compound  system  method  remark  ΔE_IS relative to a lone neutral passivated DB and H2O gas [eV]  E_TS − [E(neutral passivated site) + E(H2O, gas)] [eV]  E_FS relative to isolated neutral passivated site + H2O(g) [eV]
undercoordinated Si atom with three C neighbours near the interface of 4H-SiC/SiO2 on the polar faces of the 4H-SiC  0.8 Å into the 4H-SiC from interface 1, the Si face, (0001), of 4H-SiC against SiO2, total charge 0, reaction: Si-H + H2O → Si-OH + H2  HISS  one path at one site in one model; not checked against measurements  -0.26  1.92  -0.28